Q: What does DFT (PBEsol) give for cubic ZnYMgCa (space group No. 216) (remark: without LO-TO splitting)?
A: The top optical phonon is 230 cm⁻¹.

Task: estimate the DFT (PBEsol) result for Pd2GeSi (space group P4mm) (remark: without LO-TO splitting).
Answer: top optical phonon 312 cm⁻¹

Q: What does EAM (force field) give for rhombohedral Ag₆Au₈Pt (space group No. 148) (remark: without LO-TO splitting)?
A: The top optical phonon is 175 cm⁻¹.

Task: estimate the DFT (PBEsol) result for tetragonal In₂Pd₄Ca (space group No. 136) (remark: without LO-TO splitting).
Answer: top optical phonon 217 cm⁻¹

Q: What does SevenNet-0 (machine-learned potential) give for tetragonal Ag₃MnS₄ (space group No. 121) (remark: without LO-TO splitting)?
A: The top optical phonon is 316 cm⁻¹.

Task: estimate the MACE-MPA-0 (machine-learned potential) result for tetragonal Al₄Mn₅Ta (space group No. 123) (remark: without LO-TO splitting).
Answer: top optical phonon 286 cm⁻¹

Task: estimate the PET-OMat-S (machine-learned potential) result for Ag5Cu2 (space group R-3m) (remark: without LO-TO splitting).
Answer: top optical phonon 223 cm⁻¹

Q: What does PET-OMat-S (machine-learned potential) give for hexagonal TlBaSb (space group No. 186) (remark: without LO-TO splitting)?
A: The top optical phonon is 121 cm⁻¹.